Compound	Space group	Case	Method	Remark	Result
the aqueous equilibrium [Cu(H2O)6]²⁺ + Br⁻ ⇌ [CuBr(H2O)4]⁺ + 2 H2O	-	-	LC-ωPBE-D3(BJ)/SMD//B3LYP-D4 with no outer waters	the same calculation in ωB97M-V/SMD missed its lab check; the method's mean absolute error on like measurements is 8.8 log units	log K for binding at 25 °C 11.3
SiO2 on Si0.75Ge0.25(001) pseudomorphic to Si	-	interstitial H (charge -1; 0.7 Å into the amorphous SiO2 from the interface; nearest its centre are H at 0.0 Å, Si at 1.5 Å and O at 2.3 Å) in a stack	PBEsol on HSE06 geometries	atoms' shifts narrowly missed their lab check; one small model of the interface; the alloy is an ordered stand-in	initial-state Si 2p BE with the defect minus that without it, for one atom 1.5 Å from the defect center -0.78 eV; mean defect-induced chemical shift of the oxygen 1s binding energy (initial state, 2 atoms at 2.3 Å from the defect centre) -0.77 eV; mean defect-induced chemical shift of the oxygen 1s binding energy (initial state, 2 atoms at 2.7 Å from the defect centre) -0.39 eV; initial-state Si 2p BE with the defect minus that without it, for one atom 2.7 Å from the defect center -0.32 eV; mean defect-induced chemical shift of the oxygen 1s binding energy (initial state, 2 atoms at 2.8 Å from the defect centre) -0.38 eV; defect-induced Si 2p XPS binding energy shift in the initial-state approximation for the one atom of the lower-valued of 2 types located 2.8 Å from the center of the defect -0.52 eV
amorphous Si3N4 with 4.3 F and 4.3 NH per nm²	-	surface Si atom (bonded to 4 N; 3.0 Å below the surface's top heavy atom; one of 7 alike)	r²SCAN ΔSCF on r²SCAN+rVV10 geometries	its lab check passed, but had no case like this; one small patch, and a learned potential made the glass; the surface is metastable, as it has a lower form	Si 2p3/2 CEBE (vs. vacuum, calibrated to one measured line) 107.02 eV
gas-phase reaction Al(NMe2)(OiPr)2 → Al(OiPr)2 + NMe2	-	-	a collision-limit estimate on CCSD(T)//PBE0-D3(BJ)	not checked against measurements	log10 of an upper bound on the high-pressure rate constant in s⁻¹ at 200 °C -23.2; log10 of an upper bound on the high-pressure rate constant in s⁻¹ at 300 °C -15.7; log10 of an upper bound on the high-pressure rate constant in s⁻¹ at 400 °C -10.4
a-SiO2-coated MoS2 monolayer	-	S atom (bonded to 1 O at 1.57 Å and 3 Mo at 2.36 to 2.38 Å; 1.6 Å from the defect's centre; 1.2 Å into the monolayer MoS2 from the interface) at an O dangling bond (backed by one Si) (charge +1; 0.3 Å into the amorphous SiO2 from the interface) in a stack	r²SCAN ΔSCF on HSE06+D3(BJ) geometries	atoms' shifts narrowly missed their lab check; one small model of the interface; atoms move off their sites	S 2p BE shift vs. the same atom without the defect 3.21 eV
clean monoclinic HfO2(-111)	-	ordered monolayer of the phosphonic acid C8H19O3P (R-PO(OH)2 → RPO3H* + H*, R = octyl, H* on a surface anion), 1-molecule cell, 2.29 molecules/nm²	BEEF-vdW on rev-vdW-DF2 geometries	not checked against measurements; protons moved, so the layer isn't quite the equation's product	average reaction energy per adsorbate (uncoated surface and gas as reference, negative = favourable) -3.40 eV
amorphous In-Ga-Zn oxide (In:Ga:Zn = 5:1:6)	-	O atom (neighbours Zn at 1.93 Å (which has 4 O), In at 2.03 Å (6 O), In at 2.25 Å (6 O)), defect-free, quenched sample 4, 1 eV broadening, energy scale calibrated to ZnO's measured peak	LAK with a full core hole on r²SCAN geometries	such values missed their lab check; a learned potential made the glass	onset energy of the oxygen K-edge NEXAFS spectrum at the 0.25 Mb level 531.06 eV; normalized first moment of the O K-edge XAS spectrum over 528–548 eV 538.22 eV; position of the 1st of 2 absorption peaks at the O K edge 534.1 eV; energy of the 2nd of 2 peaks in the O K-edge XANES 538.2 eV
product complex of the gas-phase reaction Si(CH3)3(NHSi(CH3)3) + Si(OH)(NH2)3 → Si(CH3)3(OSi(NH2)3) + Si(CH3)3(NH2)	-	singlet; second reactant: a molecular model of a silanol on nitride; surface modeled: silicon nitride	r²SCAN-D4//ωB97X-D3(BJ)	not checked against measurements	H_rel (298 K, separated reactants as zero) -84.6 kJ mol⁻¹
single Pd adatom on free-standing graphene containing a reconstructed V2(555-777) divacancy	-	-	RPBE on r²SCAN+rVV10 geometries	the same calculation in r2SCAN+rVV10 missed its lab check	E_b at the lowest-energy site, relative to the free atom (positive = bound) 1.32 eV; relative energy of the permeation transition state (reference: isolated atom) 3.82 eV; most favourable site energy, adatom on the perfect sheet taken as zero -0.67 eV; ΔE_TS for passing through the sheet (ref. adatom on pristine sheet) 4.47 eV
reaction Ru(Me-amd)2(CO)2(g) → Ru(s) + 1/2 C2H4(g) + 4 HCN(g) + 2 CO(g) + 3 CH4(g)	-	Me-amd: N,N'-dimethylacetamidinate	rev-vdW-DF2	this method missed its lab check, putting depositions too far uphill	reaction energy from total electronic energies 6.38 eV; ΔG at 200 °C with each gas at 1 bar -0.31 eV; ΔG at 300 °C with each gas at 1 bar -1.54 eV; ΔG at 400 °C with each gas at 1 bar -2.77 eV
(0001) face of alpha-quartz SiO2 bearing 9.7 geminal silanols per square nanometer	-	etch step (*O)2SiF2 + HBr(g) → (*O)SiBrF2 + *OH (HBr breaking the Si-O back bond), A_cell = 1.44 nm²	r²SCAN+rVV10	-	Δμ_⊥ per cell (initial surface → adsorbed products, outward positive) -0.09 e Å
fluorinated rutile SnO2(110) slab (initially 4.7 terminal F nm⁻² and 4.7 μ-F nm⁻²) with 0.8 O nm⁻² exchanged for 2 F each	-	1.29 nm² slab cell	r²SCAN+rVV10	a rebuilt layer, which a real surface needn't reach; sensitive to the slab's thickness	mean atoms-in-molecules (AIM) charge by Bader partitioning for added F with Sn coordination number 1 -0.66 e; d_F-Sn (avg.), added F bound to 1 Sn 1.873 Å
orthorhombic TaCoB2	Pnma, orthorhombic	r2SCAN-optimized geometry with lattice parameters b < a < c	r²SCAN + spin-orbit coupling	-	specific Sharvin conductance, (111) plane 0.241 ×10¹⁵ S/m²
gas-phase dissociative ionization e⁻ + Rh(C5Me5)(CO) → Rh(C5Me5) + CO⁺ + 2 e⁻	-	-	PBE0-D3(BJ)//ωB97X-D3(BJ)	not checked against measurements; a ground state's spin is unsure	thermochemical threshold at 0 K 16.18 eV
zinc blende AlN with Cr on 33.3% of the cation sites	-	stress-free, one quasi-random Al32Cr16N48 cell	r²SCAN+rVV10	an electronic state is unsure	crystal volume per cation-sublattice site 21.36 Å3; total spin magnetic moment per cell, from a ferromagnetic starting configuration 48 μ_B
NiSi growth by thermal ALD (Ni(TMEDA)Cl2 → SiHCl3 → H2) on Ni/Si-terminated NiSi(111)	-	doses: 10 Pa for 2 s then 100 Pa for 10 s then 100 Pa for 10 s, with 5 s purges, tmeda: tetramethylethylenediamine	a mean-field microkinetic model on optB88-vdW//rev-vdW-DF2 (worse than guessing on published processes)	this model missed its lab check; growth from the precursor alone may be false; the model has no sink for the precursor's carbon, so any that stays limits growth; some by-products' volatility is assumed; self-limited growth, off the film's composition; the amount may depend on the film's assumed reach	net GPC (Ni, 300 °C) 3.5 atoms/nm²; net GPC (Si, 300 °C) 1.8 atoms/nm²; net GPC (Ni, 400 °C) 3.8 atoms/nm²; net GPC (Si, 400 °C) 1.8 atoms/nm²